crystal  system  method  remark  reaction energy including product desorption [eV]  reaction energy, final state = products on the surface before desorption [eV]  ΔE<sub>des</sub> of the gaseous product [eV]
H-terminated Ge(001)-(2×1) except at the reaction site  reaction H* + Cl* → HCl(g) (recombinative desorption) at the two atoms of one dimer (Ge-H and Sn-Cl), surface cell area 2.56 nm²  rev-vdW-DF2//r²SCAN+rVV10  not checked against measurements  1.53  1.34  0.19